La4Mg3Ga (R-3m, no. 166), uniaxial strain ε = +3% along [1-100]
functional: r2SCAN+SOC
electronic density of states near the Fermi level (within about 0.2 eV): 1.091 states/eV per atom
elastic strain energy: 4.510 meV atom⁻¹
applied uniaxial stress (σ > 0 for tension): 1.502 GPa

CaScNi2Ga2 (P-3m1, no. 164)
functional: LDA
electronic density of states near the Fermi level (within about 0.2 eV): 0.720 states/eV per atom

CaYNi2 (P4/mmm, no. 123)
functional: HSE06
electronic density of states near the Fermi level (within about 0.2 eV): 0.486 states/eV per atom
mean magnitude of the group velocity on the Fermi surface: 5.229 10⁵ m/s

NbCo5 (F-43m), at 6 GPa
functional: r2SCAN
electronic density of states near the Fermi level (within about 0.2 eV): 1.144 states/eV per atom
spin polarization P close to the Fermi level: -59.74 %
largest local spin magnetic moment μ_spin: 1.748 Bohr magnetons